Q: What does r²SCAN give for Mn7Fe2O6 (C2/m)?
A: The formation energy per atom is -1.27 eV atom⁻¹.

Q: What does MS1 give for NbIr₂ (Cmcm, orthorhombic) (remark: doubtful: it includes the strain energy of another functional's geometry)?
A: The formation energy per atom is -0.48 eV atom⁻¹.

Q: What does GGA-PBEsol give for Cu₃PTe₄ (I4̄2m, tetragonal)?
A: The formation energy per atom is 0.01 eV atom⁻¹.

Q: What does r²SCAN give for ordered W₁.₅Mo₁.₅Ni (P4mm, tetragonal)?
A: The formation energy per atom is 0.19 eV atom⁻¹.

Task: estimate the r²SCAN result for NaAg₃ZrSe₂S₂ (Cmm2, orthorhombic).
Answer: formation energy per atom -0.87 eV atom⁻¹

Task: estimate the r²SCAN result for Cs₄PtO₄ (C2/m, monoclinic).
Answer: formation energy per atom -1.21 eV atom⁻¹

Q: What does MACE-MPA-0 (machine-learned potential) give for Ce₂HfN₂S₂ (I4/mmm, tetragonal)?
A: The formation energy per atom is -1.83 eV atom⁻¹.

Task: estimate the PET-OMat-S (machine-learned potential) result for Pd₂AgSb (P4/mmm, tetragonal) (remark: doubtful: it relaxed to a cell whose proportions differ from the given one's by over 8%).
Answer: formation energy per atom -0.26 eV atom⁻¹

Q: What does LDA give for C₂₀H₁₃Br₂As (P1̄, triclinic) (remark: doubtful: it includes the strain energy of another functional's geometry)?
A: The formation energy per atom is 0.04 eV atom⁻¹.

Q: What does PET-MAD-S 1.6+D3(BJ) (machine-learned potential) give for CdPbF₆ (R3̄, rhombohedral)?
A: The formation energy per atom is -2.14 eV atom⁻¹.

Task: estimate the HSE result for Ta₂CoNiSi₂ (R3̄m, rhombohedral).
Answer: formation energy per atom 0.01 eV atom⁻¹

Q: What does MACE-MPA-0 (machine-learned potential) give for Zr₂AlB (R3̄m, rhombohedral)?
A: The formation energy per atom is -0.41 eV atom⁻¹.

Task: estimate the SevenNet-0 (machine-learned potential) result for Pb2ScBiO6 (Fm-3m).
Answer: formation energy per atom -1.61 eV atom⁻¹

Q: What does GGA-PBEsol give for NaAgPbSe2 (P2/c)?
A: The formation energy per atom is -0.48 eV atom⁻¹.

Task: estimate the PET-OMat-S (machine-learned potential) result for Mg3Al2P4 (C2/c).
Answer: formation energy per atom -0.59 eV atom⁻¹

Task: estimate the GGA-PBEsol result for ordered Hf₀.₂₅Zr₀.₇₅Si₀.₅Ge₀.₅ (Pm, monoclinic).
Answer: formation energy per atom -0.93 eV atom⁻¹

Task: estimate the r2SCAN+rVV10 result for HfPd₅ (Cmmm, orthorhombic) (remark: doubtful: it includes the strain energy of another functional's geometry).
Answer: formation energy per atom -0.65 eV atom⁻¹

Task: estimate the r²SCAN result for ordered Al₀.₂₅Ga₀.₇₅P (P3m1, trigonal).
Answer: formation energy per atom -0.57 eV atom⁻¹

Task: estimate the PET-MAD-S 1.6 (machine-learned potential) result for Fr4ZnP2 (R-3m).
Answer: formation energy per atom -0.43 eV atom⁻¹

Q: What does LDA give for LiHgBi (Cmcm, orthorhombic) (remark: doubtful: it includes the strain energy of another functional's geometry)?
A: The formation energy per atom is -0.22 eV atom⁻¹.

Task: estimate the MACE-MPA-0 (machine-learned potential) result for Zr₂InTe₄ (P2/m, monoclinic).
Answer: formation energy per atom -0.79 eV atom⁻¹

Q: What does TPSS give for Pd₂AuSn (Pmmm, orthorhombic) (remark: doubtful: it includes the strain energy of another functional's geometry)?
A: The formation energy per atom is -0.38 eV atom⁻¹.

Q: What does r²SCAN give for Ba₂HgAsBi (Cmc2₁, orthorhombic)?
A: The formation energy per atom is -1.00 eV atom⁻¹.

Task: estimate the revTPSS result for Ba₂ScBiNb₂O₉ (Cmmm, orthorhombic) (remark: doubtful: it includes the strain energy of another functional's geometry).
Answer: formation energy per atom -2.57 eV atom⁻¹

Task: estimate the SevenNet-0 (machine-learned potential) result for NaSc₂BiO₆ (R3, rhombohedral).
Answer: formation energy per atom -2.34 eV atom⁻¹

Task: estimate the GGA-PBEsol result for Nb4ZnSnC2 (P-6m2).
Answer: formation energy per atom -0.48 eV atom⁻¹

Q: What does AM05 give for MoCu₃Co₂ (P6̄m2, hexagonal) (remark: doubtful: it includes the strain energy of another functional's geometry)?
A: The formation energy per atom is 0.29 eV atom⁻¹.

Task: estimate the PET-OMat-S (machine-learned potential) result for Nb5Mn (P4/mmm).
Answer: formation energy per atom -0.01 eV atom⁻¹

Task: estimate the GGA-PBEsol result for TaPd₆Al (P4/mmm, tetragonal).
Answer: formation energy per atom -0.63 eV atom⁻¹

Q: What does HSE give for MnFe₃B₄ (C2/c, monoclinic) (remark: doubtful: it includes the strain energy of another functional's geometry)?
A: The formation energy per atom is -0.13 eV atom⁻¹.

Task: estimate the WC result for NiSnCl₆ (R3̄, rhombohedral) (remark: doubtful: it includes the strain energy of another functional's geometry).
Answer: formation energy per atom -0.77 eV atom⁻¹

Task: estimate the AM05 result for LiCa₂AgCl₆ (R3, rhombohedral) (remark: doubtful: it includes the strain energy of another functional's geometry).
Answer: formation energy per atom -1.81 eV atom⁻¹